DFT results

RPBE on r²SCAN+rVV10 geometries gives single Sr atom on freestanding 1H-WS2 monolayer with two adjacent S vacancies in the top S layer (remark: not checked against measurements) an activation energy for passing through the sheet from above, starting from the landing site of 9.39 eV and an activation energy for passing through the sheet from below, starting from the landing site of 9.60 eV.
rev-vdW-DF2 on r²SCAN+rVV10 geometries predicts that Na adatom on free-standing 1H-MoSe2 monolayer with a MoSe_6 vacancy, one Mo removed with all six nearest Se (remark: not checked against measurements; the empty opening is metastable; leaving the opening costs more) has an energy barrier for passing through the monolayer from the landing site of 0.38 eV and a penetration barrier through the sheet from the most stable site of 0.35 eV.